Computed values

Within BEEF-vdW, the neutral Al_{Sc} defect in tetragonal AlSc2Y (P4/mmm) (simulation box of 32 atoms) is found to have an average DOS within approximately ±0.4 eV of the Fermi level of 1.181 states/eV per atom.

The neutral S_{Se} defect (site 1 of 7) in triclinic Ga4In4SSe7 (P1) (32-atom simulation cell, with respect to the elemental phases) was studied in PET-OMAD-S+D3(BJ) (machine-learned potential), where its ΔEf equals -0.30 eV.

monoclinic AgBS2(001) (C2/c) (film thickness 11.6 Å) was studied in BEEF-vdW, where its theoretical bandgap equals 2.05 eV.

monoclinic GaBiSe3(110) (P2_1/m) (film thickness 13.9 Å) was studied in SOGGA, where its IP equals 5.72 eV.

Vanadium incorporated on the Si sublattice in β-silicon carbide (1 of 27 replaced) was studied in PBEsol+DMFT, where its maximum long-time d-shell magnetic moment in the paramagnetic phase equals 0.980 Bohr magnetons and its largest equal-time local magnetic moment of any d shell equals 1.804 Bohr magnetons.

orthorhombic InRh2Mg (Cmcm) was studied in SevenNet-0 (machine-learned potential), where its ΔEf equals -0.55 eV/atom.

Within optB88-vdW, Re substituting for Pt in PtTe (R-3m) (1 in 14) is found to have an average DOS within approximately ±0.4 eV of the Fermi level of 0.488 states/eV per atom.

Within PET-MAD-S 1.6 (machine-learned potential), the neutral v_{Rh} defect in tetragonal In2RhIr (P4/mmm) (32-atom simulation cell, with respect to the elemental phases) is found to have a ΔEf of 0.62 eV.